Computed values

PtFe5 (Cmmm) by HSE06 -> volume 13 Å3/atom
Al2Na2S3Se (C2) by PBEsol+SOC -> calculated minimum direct band gap 3.238 eV
LuWO4 (P2/c), +1.6% biaxial strain in the (010) plane by r2SCAN+D3(BJ) -> volume 12 Å3/atom
HgCd2ZnS4 (P-42m) by Stillinger-Weber (force field) -> bulk elastic modulus 66 GPa
Be4RbAs3 (P4/mmm) by PBEsol0 -> calculated minimum direct band gap 2.128 eV
RhF3 (R-3c) by PBEsol -> C44 65.55 GPa, Poisson's ratio νH in the Hill approximation 0.253, polycrystalline P-wave velocity 4.491 km s⁻¹, transverse elastic wave velocity in the polycrystal 2.582 km s⁻¹, Debye temperature ΘD from the average sound velocity 376.4 K
SnZnSe3 (R-3) by r2SCAN (remark: without LO-TO splitting) -> highest-frequency Γ mode without LO–TO splitting 244 cm^-1
ZnS (P3m1) by PBEsol -> softest optical mode frequency at q = 0 (negative if unstable) 33.10 cm^-1, mean clamped-ion dielectric constant 6.060, polarization-averaged long-wavelength refractive index 2.462, birefringence Δn (ne − no) 0.013; vs lab value: ZnS (F-43m): refractive index 2.26 (infrared ATR material); ZnS (sphalerite, F-43m): electronic permittivity 5.2; ZnS (wurtzite, P63mc): size of the birefringence 0.02